Calculated properties

DFT-PBEsol predicts that a (010) slab of CuBiS2 [Fdd2] (slab thickness = 9.7 Å) (remark: doubtful: the cells may differ in a second way, such as a distortion that only some of them made, so their differences needn't come from the stated change) has a conduction band minimum below the vacuum level of 4.15 eV.

r2SCAN+D3(BJ) gives a nanosheet of HfSn4S9Se [Cm] (1L nanosheet) an ionisation energy of 6.51 eV.

SCAN+rVV10 predicts that substitutional mercury on the zinc site (14-fold site) in Cu4Zn8Sn [C2/m] (substitution level 1/16) has a DOS within ~0.4 eV of EF of 0.277 states/eV per atom.

BEEF-vdW gives a (110) slab of AgSn4Se5 [I4/m] (slab thickness = 19.6 Å) a DOS within ~0.2 eV of EF of 0.344 states/eV per atom.

MACE-MPA-0 (machine-learned potential) predicts that a neutral cobalt-site vacancy in RuCo2Cu [P4/mmm] (32-atom supercell, referenced to the pure elements) has a formation enthalpy of 1.30 eV.

r2SCAN+rVV10 gives Fe substituting for Si in akimotoite (MgSiO3) [R-3] (1 in 14) a total spin moment per cell of 4 μB and a maximum site-projected spin moment of 3.348 μB.

HISS gives ScZnIn [P63mc] a theoretical energy band gap of 0.00 eV.

DFT-PBEsol predicts that Ba3Ru4Ga4 [I-43m] has a heat of formation of -0.22 eV/atom.

DFT (r2SCAN) predicts that a (010) slab of Hf2N [Pnnm] (slab thickness = 5.4 Å) has a DOS within ~0.2 eV of EF of 1.034 states/eV per atom.

HISS predicts that substitutional gallium on the boron site in YPt6B2 [P-31m] (substitution level 1/6) has a DOS within ~0.4 eV of EF of 0.235 states/eV per atom.

hybrid DFT (HSE06) gives Cd2Zn2S3Se [P2] a theoretical maximum gap around the Fermi energy of 2.355 eV and a theoretical E_LUMO − E_HOMO of 2.355 eV.

DFT (r2SCAN) gives the (110) surface of VTc [Pm-3m] (4.2 Å film) a nearest-neighbor distance averaged over all atoms of 2.437 Å, a slab thickness between the outermost nuclei of 1.942 Å and a smallest interatomic separation of 2.437 Å.